Calculated properties

near-interfacial H_i defect in the SiO2-on-4H-SiC(11-20) structure, depth 6.8 Å in 4H-SiC (interface 1), coordination 1C+1Si for q = +1, 4Si for q = -1 | HISS (remark: one site in one model; its depth differs with its charge; the same calculation in HSE06 missed its lab check) | transition level above valence band of 4H-SiC (+1/-1): 2.17 eV